Simulation summary

hexagonal Mo1 Se4 V1 (No. 187) / DFT-LDA (remark: doubtful: it includes the strain energy of another functional's geometry) / E_form -0.70 eV atom⁻¹